First-principles data

HISS predicts that Hf3Ga2 [P4/mbm] (+3% biaxial strain in the (001) plane) (remark: doubtful) has an energy relative to the unstrained cell of 3.484 meV/atom.
PET-OMat-S (machine-learned potential) predicts that V<sub>3</sub>Fe<sub>4</sub> [I4/mmm] ((001)-plane biaxial strain: +1%) has an energy relative to the unstrained cell of 2.257 meV/atom and a mean in-plane stress, positive in tension of 2.959 GPa.
PET-OMAD-S (machine-learned potential) predicts that ordered TlBr<sub>0.8</sub>I<sub>0.2</sub> [C2/m] ((001) biaxial strain, ε<sub>∥</sub> = +3%, ε<sub>⊥</sub> = 0) has an energy relative to the unstrained cell of 8.546 meV/atom and a mean in-plane stress, positive in tension of 1.162 GPa.
DFT (PBEsol) gives V<sub>2</sub>CoIrSi<sub>2</sub> [P-4m2] ([110] axis strained by +2%, remaining dimensions unchanged) an energy relative to the unstrained cell of 5.117 meV/atom and a uniaxial stress, positive in tension of 5.773 GPa.
DFT (PBEsol) gives ordered Cd<sub>0.75</sub>Mg<sub>0.25</sub>S<sub>0.5</sub>Se<sub>0.5</sub> [Cmmm] (uniaxial [010] strain of +1%) an energy relative to the unstrained cell of 0.599 meV/atom and a uniaxial stress, positive in tension of 1.033 GPa.
BEEF-vdW gives Fe<sub>2</sub>Co<sub>5</sub>Ni [I4/mmm] (uniaxial [001] strain of -3%) an energy relative to the unstrained cell of 3.675 meV/atom and a uniaxial stress, positive in tension of -3.148 GPa.
r2SCAN-L predicts that In2Al5Sb6As [R3m] (-4.5% biaxial strain in the (0001) plane, other dimensions held) has an energy relative to the unstrained cell of 53.58 meV/atom and a mean in-plane stress, positive in tension of -6.909 GPa.
DFT (PBEsol) gives CsMg<sub>4</sub>SbAs<sub>2</sub> [P4/mmm] ((100) biaxial strain, ε<sub>∥</sub> = +2%, ε<sub>⊥</sub> = 0) an energy relative to the unstrained cell of 3.759 meV/atom and a mean in-plane stress, positive in tension of 1.176 GPa.
Stillinger-Weber (force field) predicts that Hg4Zn4SeSTe6 [P1] (+1.2% biaxial strain in the (001) plane) has an energy relative to the unstrained cell of 2.129 meV/atom and a mean in-plane stress, positive in tension of 0.975 GPa.
SevenNet-0 (machine-learned potential) gives CoPt<sub>2</sub>Ni<sub>9</sub> [P4/mmm] ([100] axis strained by +1.6%, remaining dimensions unchanged) an energy relative to the unstrained cell of 2.566 meV/atom and a uniaxial stress, positive in tension of 4.354 GPa.
DFT (PBEsol) gives hexagonal CrSi<sub>2</sub> (uniaxial [0001] strain of -1%) an energy relative to the unstrained cell of 1.492 meV/atom and a uniaxial stress, positive in tension of -4.075 GPa.
DFT (PBEsol) predicts that high-temperature tetragonal La<sub>2</sub>NiO<sub>4</sub> (uniaxial [001] strain of +3%) (remark: not the ground state; doubtful: two programs disagree under PBEsol) has an energy relative to the unstrained cell of 4.960 meV/atom.
DFT (PBEsol) gives ordered PdSi<sub>2.5</sub>Ge<sub>0.5</sub>P<sub>2</sub> [P1] (uniaxial [010] strain of -4.5%) an energy relative to the unstrained cell of 18.93 meV/atom and a uniaxial stress, positive in tension of -7.788 GPa.
PET-MAD-S 1.6 (machine-learned potential) gives ordered In<sub>0.125</sub>Ga<sub>0.375</sub>Al<sub>0.5</sub>N [P3m1] (uniaxial [0001] strain of +1.5%) an energy relative to the unstrained cell of 2.725 meV/atom and a uniaxial stress, positive in tension of 5.108 GPa.
MACE-MPA-0+D3(BJ) (machine-learned potential) predicts that kesterite Cu<sub>2</sub>ZnSnS<sub>4</sub> (uniaxial [110] strain of -1.2%) has an energy relative to the unstrained cell of 0.625 meV/atom and a uniaxial stress, positive in tension of -0.854 GPa.
PET-MAD-S 1.6 (machine-learned potential) gives LaYSbBi [R3m] ([11-20] axis strained by +2%, remaining dimensions unchanged) an energy relative to the unstrained cell of 3.220 meV/atom and a uniaxial stress, positive in tension of 1.562 GPa.